Computed values

At the GGA-PBEsol level, BeP (C2/m) (remark: without LO-TO splitting) shows a top zone-centre optical mode of 658 cm-1.
According to LDA, orthorhombic ordered Ga0.6Al0.4As0.2P0.8 (Imm2, orthorhombic) has a direction-averaged hole mass m_h (harmonic mean) of 0.239 m_0.
According to HSE, orthorhombic ordered AlP0.25As0.25Sb0.5 (Amm2, orthorhombic) has a ΔH_f of -0.42 eV atom⁻¹.
At the WC level, rhombohedral RhScAl2S6 (R-3, rhombohedral) shows an average volume per atom of 18.2 Å^3/atom.
At the PET-OMAD-S (machine-learned potential) level, trigonal ordered Ga0.75Al0.25As (P3m1, trigonal) shows an average volume per atom of 22.8 Å^3/atom.
At the SevenNet-l3i5+D3(BJ) (machine-learned potential) level, monoclinic BaTiTa2O8 (C2/m, monoclinic) shows a lowest optical phonon frequency at Γ (imaginary shown as negative) of 21.08 cm-1.
According to r2SCAN+rVV10, trigonal ordered PtS0.5Se1.5 (P-3m1, trigonal) has a length of lattice vector a of 7.353 Å, a cell parameter along the c axis of 5.305 Å, a ρ of 8.813 g/cc and an avg. NN distance r_NN of 2.460 Å.
According to GGA-PBEsol, orthorhombic La2GaSn (Amm2, orthorhombic) has a DOS within ~0.2 eV of E_F of 1.014 states/eV per atom, an average Fermi velocity of 2.373 10⁵ m/s, an arithmetic mean of the Voigt and Reuss shear moduli of 27.84 GPa, an isotropic Young's modulus in the Voigt–Reuss–Hill (VRH) scheme of 71.81 GPa, a free-carrier plasma energy averaged over all directions of 2.709 eV and a ρ_0λ averaged over transport directions of 19.64 10⁻¹⁶ Ω m².